Calculated properties

Within ωB97M-V//r²SCAN+rVV10 with a CCSD(T) cluster correction, the etch step (*Si)2(*SiH)GeF + HF(g) → (*Si)(*SiH)GeF2 + *SiH (HF breaking the Ge-Si back bond; Ge in place of the reacting Si atom) on Si(100)-(2×1), with one H on each dimer atom (1.18 nm² cell) (remark: r2SCAN+rVV10 missed its lab check on barriers) is found to have an activation barrier relative to the adsorbed state of 2.23 eV, an energy of the TS referenced to the separated reactants of 1.74 eV and a reverse barrier of 1.64 eV.
Within RPBE//r²SCAN+rVV10, the reaction O-SiH(NMe2)2* + O3 → O-SiH(NMe2)(NMeCH2-OOOH)* (oxidant's insertion; following O-H* + SiH(NMe2)3 → O-SiH(NMe2)2* + HNMe2; the grafted Si is bonded to one O of the surface) on α-cristobalite SiO2(101) terminated by 4.9 non-geminal single silanol groups per nm² (lateral cell area of 1.63 nm²) (remark: not checked against measurements; a higher saddle may lie on the way; one determinant describes ozone poorly; the saddle covers only a later part of the step; the saddle may be that of another motion) is found to have an Ea from the start of the path of 0.13 eV, an apparent barrier referenced to separated reactants of -0.54 eV, a reverse barrier of 0.81 eV and an overall energy barrier (largest rise from any state to a later one) of 0.13 eV.